{"compound": "rocksalt CsCl", "method": "HSE06@PBE", "theoretical lowest direct band-gap energy E_dir [eV]": 6.349, "experiment": "CsCl (Pm-3m): band gap 8.4 eV (approximate, exciton absorption not clearly separated, optical absorption)"}
{"compound": "Zr4CP4", "space_group": "I4/mmm, no. 139", "system": "under biaxial strain of -0.75% in the (001) plane", "method": "PBE", "theoretical E_g [eV]": 0.0}
{"compound": "NaLiCrO3", "space_group": "P1, no. 1", "method": "PBE+U", "atomic volume [Å³ per atom]": 10}
{"compound": "TiSi2C2Sn", "space_group": "P3m1, no. 156", "system": "P = 4 GPa", "method": "PBEsol", "total magnetic moment per atom [μB/atom]": 0.0}
{"compound": "LiMnO2", "space_group": "Fddd", "method": "PBEsol", "length of lattice vector a [Å]": 7.895, "lattice parameter b [Å]": 7.957, "cell length c [Å]": 9.174, "mass per unit volume [g cm⁻³]": 4.328, "mean nearest-neighbor separation [Å]": 1.938, "shortest O–X distance (X in the first shell) [Å]": 1.900, "experiment": "LiMnO2 (orthorhombic, Pmmn): density 4.2 g/cm³"}
{"compound": "NaBeAs", "space_group": "P6_3/mmc, no. 194", "system": "initial symmetry P63/mmc", "method": "PET-MAD-S 1.6 (machine-learned potential)", "formation energy [eV/atom]": -0.5}
{"compound": "Ga4Al2N5Sb", "space_group": "Pm, no. 6", "method": "PET-MAD-S 1.6 (machine-learned potential)", "lowest zone-centre optic mode frequency (negative when imaginary) [cm-1]": 76.90}
{"compound": "ordered ZnS0.5Se0.5", "space_group": "P3m1, no. 156", "system": "uniaxial strain ε = +4.5% along [11-20]", "method": "MACE-MPA-0 (machine-learned potential)", "atomic volume [Å³ per atom]": 22}